Calculated properties

At the DFT (r2SCAN) level, the (001) surface of AgTi2NbTe6 (C2/m) (remark: perhaps lowered by a distortion) shows a surface energy per unit area of 0.17 J m-2.